{"formula": "Nb₅Cr₄Al", "sg": "P4/mmm, No. 123", "case": "(110) slab, 8.8 Å film", "xc": "DFT-PBEsol", "density of states within about 0.2 eV of the Fermi level [states/eV per atom]": 1.061}
{"formula": "MoPd₅", "sg": "P6̄2m, No. 189", "case": "(101̄0) slab, 12.4 Å film", "xc": "DFT-PBEsol", "density of states within about 0.2 eV of the Fermi level [states/eV per atom]": 0.996}
{"formula": "V₂Au", "sg": "C2/m, No. 12", "case": "(001) slab, 17.7 Å film", "xc": "DFT-r2SCAN", "density of states within about 0.2 eV of the Fermi level [states/eV per atom]": 1.022}
{"formula": "V₅Cr₄Zn", "sg": "P4/mmm, No. 123", "case": "(101) slab, 11.4 Å film", "xc": "HSE12s", "density of states within about 0.2 eV of the Fermi level [states/eV per atom]": 0.588}
{"formula": "In2Te3", "sg": "R-3c", "xc": "vdW-DF", "density of states within about 0.2 eV of the Fermi level [states/eV per atom]": 0.145}
{"formula": "CaMn2NP", "sg": "Cmcm", "case": "(100) surface, 3.6 Å film", "xc": "DFT-r2SCAN", "density of states within about 0.2 eV of the Fermi level [states/eV per atom]": 0.414, "spin polarisation near the Fermi level [%]": 38.26, "largest spin moment on one atom [μB]": 3.363}
{"formula": "Ti₄Co", "sg": "I4/m, No. 87", "case": "(100) slab, 3.5 Å film", "xc": "DFT (LDA)", "density of states within about 0.2 eV of the Fermi level [states/eV per atom]": 1.355}
{"formula": "AlB2-type TaB₂", "xc": "DFT-PBEsol", "density of states within about 0.2 eV of the Fermi level [states/eV per atom]": 0.326, "mean Fermi velocity [10⁵ m/s]": 8.900}
{"formula": "Ni₂SeTe₂", "sg": "P1̄, No. 2", "xc": "BLYP", "density of states within about 0.2 eV of the Fermi level [states/eV per atom]": 0.667}
{"formula": "Au", "sg": "R-3m", "xc": "DFT-HSE06", "density of states within about 0.2 eV of the Fermi level [states/eV per atom]": 0.252, "mean Fermi velocity [10⁵ m/s]": 14.93}
{"formula": "ordered ZrSe₀.₇₅Te₁.₂₅", "sg": "Pm, No. 6", "case": "two-dimensional crystal, 1 layer", "xc": "MS0", "density of states within about 0.2 eV of the Fermi level [states/eV per atom]": 0.165}
{"formula": "MnFe₂Ga", "sg": "Fm3̄m, No. 225", "case": "(110) slab, 7.9 Å film", "xc": "DFT-HSE06", "remark": "not the ground state", "density of states within about 0.2 eV of the Fermi level [states/eV per atom]": 0.330, "spin polarisation near the Fermi level [%]": -34.96, "largest spin moment on one atom [μB]": 3.604}